Simulation summary

compound & space group & case & functional & remark & result & expt. \\
\hline
hexagonal Pu$_{3}$PtIn$_{3}$Ge$_{2}$ & P-62m, no. 189 & - & r²SCAN & - & mean atomic volume 23.0 Å³ per atom & - \\
Au3Sn2Bi3 & Cmcm & - & r²SCAN+rVV10 & - & nearest-neighbour bond length d(Au–Sn) 2.74 Å; nearest-neighbour bond length d(Au–Bi) 3.07 Å & - \\
tetragonal PtCrSbO$_{6}$ & P4$_{2}$nm, no. 102 & 121Sb Mössbauer resonance & r²SCAN & - & Sb isomer shift relative to InSb 7.52 mm/s; antimony nuclear quadrupole coupling e²Qq -2.50 mm/s; antimony electric field gradient (V$_{zz}$) 5.69 ×10²¹ V/m²; quadrupole asymmetry parameter for antimony 0.96 & - \\
hexagonal Fe$_{3}$Sn & - & - & r²SCAN & - & ρλ along the worst axis 13.3 ×10⁻¹⁶ Ω m²; transport spin polarization 73 % & - \\
HfZr2N3 & P-3m1 & - & r²SCAN & - & reflectance at 450 nm 82 %; reflectance at 550 nm 92 %; reflectance at 633 nm 94 %; reflectance at 650 nm 95 % & - \\
orthorhombic silicon(IV) sulfide & I2$_{1}$2$_{1}$2$_{1}$, no. 24 & - & r²SCAN & - & rigidity modulus 22.4 GPa; Young's modulus (Y) 55.6 GPa; Poisson's ratio 0.24; density ρ 2.37 g/cc; hydrostatic bulk modulus 30.8 GPa; universal anisotropy factor A$_{U}$ 4.0 & SiS2 (Ibam): density = 2020 kg/m³ (298 K) \\
Ca3Bi2O & Cmcm & - & r²SCAN+rVV10 & - & DOS(E$_{F}$) (with SOC) 0.15 per eV per atom & - \\
rhombohedral Na$_{2}$PbNp$_{3}$S$_{8}$ & R3m, no. 160 & - & r²SCAN+rVV10 & - & net magnetization 0.00 Bohr magnetons per atom & - \\
monoclinic CrNiPd$_{4}$ & C2/m, no. 12 & - & r²SCAN & - & partial DOS of Cr 3d states at E$_{F}$ per eV and Cr atom 1.28; partial DOS of Ni 3d states at E$_{F}$ per eV and Ni atom 1.25; partial DOS of Pd 4d states at E$_{F}$ per eV and Pd atom 0.55 & - \\
monoclinic CaMgAg$_{4}$ & C2/m, no. 12 & - & r²SCAN & - & plasma frequency 5.91 eV; root mean square (RMS) electron velocity on the Fermi surface 8.65 ×10⁵ m/s; ρλ 13.0 ×10⁻¹⁶ Ω m²; minimum plasma frequency 5.55 eV; maximum plasma frequency 6.25 eV; ρ × λ (best axis) 11.9 ×10⁻¹⁶ Ω m² & - \\
monoclinic Ba$_{2}$Ag$_{5}$Ga$_{4}$ & C2/m, no. 12 & - & r²SCAN & - & L* 81; CIELAB red-green coordinate a* -4; b* value 2; C* (CIELAB color) 4 & - \\
tetragonal LaRh$_{2}$P$_{2}$ & P4/nmm, no. 129 & - & r²SCAN & metallic, and in good metals electrons carry most of the heat & electronic contribution to the thermal conductivity at room temperature (Wiedemann–Franz law) 13 W/m·K; bulk modulus divided by modulus of rigidity 2.22; P-wave velocity V$_{P}$ 5.70 km/s; transverse elastic wave velocity v$_{t}$ 3.02 km/s; average elastic wave velocity v$_{m}$ 3.38 km/s; Debye temperature 391 K; minimum lattice thermal conductivity κ$_{min}$ 0.99 W/m·K & - \\